HSE06 run on near-interfacial H_i defect in an a-HfO2/a-In3GaZn2O8 stack, depth of 1.7 Å in amorphous HfO2 from interface 1, 1 O neighbor(s) in charge state +1, 1 In and 1 Zn neighbor(s) in charge state -1 (remark: one site in one model; its depth differs with its charge) finished: net spin polarization N↑ − N↓ in charge state -1 = 0.00 Bohr magnetons, d_min of the H atom (bond to Zn, q = -1) = 1.747 Å, net atomic charge on the H atom from IAO population analysis, charge state -1 = -0.33 e
PBE0-D3(BJ)//ωB97X-D3(BJ) run on dissociative electron attachment to gas-phase (COF)2 yielding F⁻ and OCFCO, parent molecule: oxalyl fluoride (remark: not checked against measurements) finished: thermodynamic threshold (T = 0 K) = 1.64 eV
PBEsol on HSE06 geometries run on elemental silicon, substitutional Cd, charge +1, spin 3/2, about Td symmetry, nucleus: Si with 3 Si at 2.33 Å and 1 Cd at 2.58 Å, 2.58 Å from the atom with the most spin, mean of 4 alike (remark: the isotropic part lacks core polarization) finished: isotropic HFCC of ²⁹Si = -13.9 MHz, ²⁹Si dipolar hyperfine coupling T (A∥ = a_iso + 2T) = -8.20 MHz
harmonic transition-state theory on RPBE//rev-vdW-DF2 run on reaction SiCH3* + H* → CH4* + Si* on Si-terminated tetragonal MoSi2(112) precovered with 14.5 O per nm², 1.24 nm² of surface per periodic cell (remark: the surface itself rearranges; the layer rearranges into a higher form than its reference, and a lower one may exist; the layer has a lower arrangement that the search missed; may include a further rebuilding of the surface; the products may have a lower form, or attract) finished: base-10 logarithm of the per-site reverse rate constant in s⁻¹ at 300 °C and unit coverages = 2.0
transition-state theory on r²SCAN+rVV10 run on pristine Pt(111), reaction Hf(OtBu)4 → C16H35HfO4* + H* (by C-H scission; Hf(OtBu)4 = tetrakis(tert-butoxo)hafnium), 1.67 nm² supercell, gas pressure 10 Pa (remark: this method missed its lab check on sticking probabilities; assumes that the H is carried off; its electronic state is in doubt) finished: common logarithm of the net per-site reaction rate in s⁻¹ at 150 °C, competition from other reactions ignored = 4.1, common logarithm of the net per-site reaction rate in s⁻¹ at 250 °C, competition from other reactions ignored = 4.0, common logarithm of the net per-site reaction rate in s⁻¹ at 350 °C, competition from other reactions ignored = 4.0, common logarithm of the net per-site reaction rate in s⁻¹ at 450 °C, competition from other reactions ignored = 4.0
ωB97M-V//ωB97X-D3(BJ) run on gaseous SiMeBr, name: bromo(methyl)silicon finished: change in cation energy upon geometry optimization from the neutral structure = -0.41 eV, anion relaxation energy (E_relaxed − E_neutral geometry) = -0.18 eV
rev-vdW-DF2//r²SCAN+rVV10 run on clean TiN (100) facet, tricarbonyl(2,3-dimethylbutadiene)ruthenium adsorbed on a full inhibitor layer of butanethiol (bound by BuSH → C4H9S* + ½ H2; 5.6 per nm²), less one molecule per cell,, cell footprint 1.78 nm² (remark: not checked against measurements; its electronic state is in doubt; the reference layer relaxed to a lower form) finished: E_ads of the molecule (negative = bound) = -0.39 eV
r²SCAN+rVV10 run on amorphous Si3N4 surface with 4.3 NH2 nm⁻² and 4.3 NH nm⁻², reaction N-H* + Hf(OtBu)4 → N-Hf(OtBu)3* + tBuOH (Hf(OtBu)4 = tetrakis(tert-butoxo)hafnium), cell footprint 2.33 nm² (remark: one patch of a glass that a learned potential made; the slab has a lower form) finished: Bader charge of the reacting N atom at the transition state = -1.74 e, Bader charge of the reacting H atom at the transition state = 0.54 e, Bader charge of the reacting Hf atom at the transition state = 2.68 e, Bader charge of the reacting O atom at the transition state = -1.22 e
r²SCAN (VASP) run on carborundum (space group P63mc, No. 186), germanium substituting for silicon at a double Shockley-type stacking fault on (0001), (6,2) in Zhdanov notation,, 4H polytype, Zhdanov notation read towards the Si face, charge state 0 (remark: not checked against measurements) finished: segregation energy at the site closest to the fault plane (relative to the bulk hexagonal site, negative if bound) = 0.018 eV
PBEsol on r²SCAN+rVV10 geometries run on M-phase (P21/c) HfO2 (111) film with 5 layers of metal ions and vacuum on both sides, H2O coverage of 3 per 49 Å² on each side (remark: the same calculation in r2SCAN+rVV10 missed its lab check) finished: specific surface energy (mean of both faces, relative to the crystal and free H2O at 0 K) = -0.03 J m⁻², adsorption energy per H2O relative to the bare film (negative if favorable) = -1.445 eV
HISS run on gallium mononitride, Rh interstitial defect, spin magnetic moments of 0 and 1 μB in charge states +3 and +2, respectively (remark: such values missed their lab check) finished: full width at half maximum of the emission band at 0 K for electron capture at charge +3 = 0.44 eV
ωB97M-V//ωB97X-D3(BJ) run on the gas-phase dissociation SnF3(OH)⁺ → SnF2(OH) + F⁺ (remark: not checked against measurements) finished: ΔE of dissociation at 0 K = 9.95 eV
r²SCAN+rVV10 run on wurtzite Al0.75Sc0.25N with Zn on 4.17% of the cation sites and O on 4.17% of the anion sites, stress-free, one quasi-random Al34Sc12Zn2N46O2 cell, uniform polarization reversal through the layered hexagonal structure finished: V_TS per cation = 21.45 Å^3, axial ratio c/a at the transition state = 1.284, calculated energy band gap (at the transition state) = 2.25 eV
HSE06 ΔSCF on r²SCAN+rVV10 geometries run on α-cristobalite SiO2(101) with 4.9 single silanols per nm², surface O atom (bonded to Si, and to Si of the adsorbate; 0.4 Å below the adsorbate-free surface's top heavy atom) beside the adsorbed product of the step O-Si(nPr)(OMe)2* + H2O → O-Si(nPr)(OH)(OMe)* + MeOH (earlier: Si(nPr)(OMe)3 binds at O-H and loses OMe as MeOH), coverage 0.61 per nm² (remark: its lab check passed, but had no case like this; the product may have lower forms) finished: O 1s XPS binding energy referred to the vacuum level of the surface before adsorption and calibrated to a single measured peak = 537.73 eV, ΔE_B(O 1s) relative to the substrate line = -0.22 eV
ωB97X-D3(BJ) run on gaseous Y(CH3)Cl2 finished: electric dipole moment = 1.46 D
r²SCAN+rVV10 run on clean Si0.75Ge0.25(001)-2×1, reaction PH3(g) → PH2* + H* (dissociative adsorption) at the two atoms of one dimer (bare Si and bare Si), 2.41 nm² cell (remark: one random arrangement of the alloy) finished: d(P–Si) at the TS (bond formed) = 2.28 Å, d(H–Si) at the TS (bond formed) = 2.05 Å, transition-state interatomic distance of the P–H bond broken in the reaction = 1.57 Å, lower bound on the imaginary vibrational wavenumber of the transition state = 916 cm^-1
ωB97X-D3(BJ) run on gaseous C7F8⁻, doublet, anion of: octafluorotoluene finished: Hirshfeld q_min(F) = -0.14 e, maximum F partial atomic charge (Hirshfeld) = -0.09 e, Hirshfeld q_min(C) = -0.19 e, maximum C partial atomic charge (Hirshfeld) = 0.19 e, lowest integrated spin density on a single F atom (Hirshfeld partitioning) = 0.02, maximum Hirshfeld atomic spin population for F = 0.08
r²SCAN+rVV10//rev-vdW-DF2 run on reaction MoCp(CO)2(NO)* → Mo(CO)2(NO)* + (Cp)* on Mo(321) precovered with 1.8 (Cp) per nm², 1.67 nm² of surface per periodic cell (remark: the same calculation in rev-vdW-DF2 missed its lab check on clean surfaces' barriers; the barrier may be far too high, as the path may not begin at the reactant's lowest pose) finished: transition-state energy referenced to the vapour-phase reactant = -4.76 eV
HSE06 run on O vacancy decorated with 2 H near the interface of amorphous SiO2 on amorphous InGaZnO4 (model no. 2), in the amorphous InGaZnO4, 1.2 Å away from interface 1 (remark: one site in one model; the passivant doesn't stay bonded at the defect) finished: net spin polarization N↑ − N↓ in charge state +2 = 0.00 Bohr magnetons
transition-state theory on r²SCAN+rVV10 run on (010)-oriented NiSi with a bare surface (Pnma axes, b shorter than a and c), etch step CH3F(g) → CH3 (on 2 Ni) + F (on 1 Si) (CH3F breaking its C-F bond), simulation cell with a 1.13 nm² cross-section parallel to the surface (remark: not checked against measurements; the surface is metastable, as it has a lower form) finished: log10(rate/s⁻¹) per free site, from the gas at 1 Torr and 25 °C = -0.6, log10(rate/s⁻¹) per free site, from the gas at 1 Torr and 250 °C = 0.8, log10(rate/s⁻¹) per free site, from the gas at 1 Torr and 600 °C = 1.9, log10 of the surface reaction rate constant in s⁻¹ at 25 °C, from the adsorbed state = 4.2, log10 of the surface reaction rate constant in s⁻¹ at 250 °C, from the adsorbed state = 7.7, log10 of the surface reaction rate constant in s⁻¹ at 600 °C, from the adsorbed state = 9.7
harmonic transition-state theory on rev-vdW-DF2 run on reaction Al(CH3CH(CH2)CH3)2* + TiCpCl3* → Al(CH3CH(CH2)CH3)2Cl* + TiCpCl2* on Al-terminated Al3Ti(110) (remark: this method missed its lab check on barriers; the program warned about an electronic state) finished: base-10 logarithm of the per-site reverse rate constant in s⁻¹ at 300 °C and unit coverages = 5.2
HSE06 ΔSCF run on SiO2 on Si0.5Ge0.5(001) strained to Si, O atom (bonded to 2 Si at 1.61 to 1.68 Å with an angle of 134°; 3.3 Å from the defect's centre; 0.8 Å into the amorphous SiO2 from the interface) at a Si dangling bond (backed by two Si and one Ge) (charge -1; 0.5 Å into the Si0.5Ge0.5 from the interface) in a stack (remark: atoms' shifts narrowly missed their lab check; one small model of the interface; the alloy is an ordered stand-in) finished: O 1s core-level shift with respect to the mean binding energy in the interior of a-SiO2 without the defect = -1.69 eV
r²SCAN+rVV10 run on free-standing (001) slab of polar orthorhombic (Pca21) Hf0.5Zr0.5O2 with 8 cation layers, polar c axis, alternating Hf and Zr planes, relaxed in-plane lattice parameters, as-cut areas used, clean surfaces labeled by the as-cut polarization (remark: not checked against measurements; the film left that phase as it relaxed, and what it became depends on the search) finished: ⟨d_bond⟩ in cation layer 1 from the P+ face = 2.070 Å, ⟨d_bond⟩ in cation layer 2 from the P+ face = 2.112 Å, ⟨d_bond⟩ in cation layer 3 from the P+ face = 2.123 Å, ⟨d_bond⟩ in cation layer 4 from the P+ face = 2.124 Å, ⟨d_bond⟩ in cation layer 5 from the P+ face = 2.124 Å, ⟨d_bond⟩ in cation layer 6 from the P+ face = 2.123 Å
RPBE-D3//r²SCAN+rVV10 run on GaMe3 adsorbed on amorphous Si2N2O with 1.7 NH2, 3.4 OH and 3.4 NH per nm², molecularly adsorbed at 0.85 per nm² (remark: not checked against measurements; one small patch, and a learned potential made the glass; the surface is metastable, as it has a lower form) finished: electronic adsorption energy ΔE_ads, exothermic negative = -0.77 eV
HSE06 run on Pt_Mo + H adatom pair in a suspended 2H-MoS2 monolayer (remark: such values missed their lab check) finished: transition level ε(-1/0) measured from the VBM = 1.59 eV, transition level ε(-1/0) measured down from the CBM = 0.64 eV, position of the 0/-1 defect transition level relative to E_vac = -4.79 eV
LDA run on Pca2₁ Hf0.5Zr0.5O2 with 3.12% Mg on cation sites, compensated by vacancies on 1.56% of O sites, epitaxially strained to the (111) plane of the polar phase at 0% biaxial strain, in its own lowest-energy orientation, single Zr16Hf15MgO63 SQS (remark: not checked against measurements) finished: energy relative to the polar orthorhombic Pca2_1 film = 0.0 meV per formula unit
r²SCAN+rVV10 run on Cu substituting for Sc at the coincidence interface of Al3Sc(111) with two sheets of graphene, interfacial area of 0.87 nm² per solute, 3:16 surface-cell matching, rotated 30°, strains of 1.8% and 1.8% applied to the graphene (remark: not checked against measurements; an idealized interface, with no sites tried inside the graphene) finished: surface segregation energy of a substitutional solute from bulk Al3Sc onto the Al3Sc fracture surface (< 0 when bound) = -0.60 eV
rev-vdW-DF2 run on Ta(C2H5)Cl4 surface species on an Al3Ta(110) slab with aluminum termination finished: shortest tantalum-tantalum bond from adsorbate to surface = 3.01 Å, nearest surface Al distance from adsorbate Ta = 3.10 Å, nearest surface Al distance from adsorbate Cl = 2.32 Å, r(Ta–C) within the adsorbate = 2.31 Å, C-C bond length of the adsorbed species = 1.52 Å, largest Ta-Cl bond length inside the adsorbate = 2.52 Å
r2SCAN run on amorphous In-Ga-Zn oxide (In:Ga:Zn = 1:2:1), In atom (neighbours O at 2.10, 2.12, 2.15, 2.17, 2.20 and 2.37 Å; nearest metal Zn at 2.89 Å; 5.36 Å from the defect) at an O vacancy holding one H (charge 0; as H on metal; the missing O was bonded to 2 In and 1 Ga; nearest metals Zn at 1.7 Å, Ga at 1.9 Å, In at 2.4 Å, In at 2.5 Å and In at 3.8 Å) (remark: a learned potential made the glass; it may ionize in a larger cell; this form is never the stable one in HSE06) finished: site-projected s spin magnetisation (PAW sphere) = 0.006 electrons, p-electron spin moment of the atom within its PAW sphere = 0.003 electrons, local d spin magnetization in the PAW sphere = 0.001 electrons
rev-vdW-DF2//r²SCAN+rVV10 run on atomic Cl adsorbed on Si0.5Ge0.5(100)-(2×1), with one H on each dimer atom, 0.82/nm² coverage (remark: not checked against measurements; one random arrangement of the alloy; a bond of the surface opens) finished: electronic adsorption energy ΔE_ads, exothermic negative = -2.32 eV, adsorption energy E_ads, with ½ E(Cl2) as the adsorbate reference = -0.90 eV
DD-r²SCAN run on rutile tin(IV) oxide, H interstitial defect adjacent to a vacant Sn site, lowest formation energy configuration for each q (remark: not checked against measurements) finished: relaxation volume (charge state -3, electron reservoir at the VBM) = 7.5 Å^3, V_rel (q = -3, E_F = CBM) = -18.4 Å^3, linear strain dependence of the formation energy under in-plane biaxial tension on (001), defect charge -3, Fermi level pinned at the valence band edge = -185 meV/%, rate of change of formation energy with axial tensile strain, stress applied along [100] only, charge -3, electron chemical potential at the valence band maximum = -37 meV/%
PBE0-D3(BJ)//ωB97X-D3(BJ) run on the gas-phase dissociative electron attachment e⁻ + BH3(py) → BH2(py) + H⁻, py: pyridine (remark: not checked against measurements) finished: thermodynamic threshold (T = 0 K) = 2.26 eV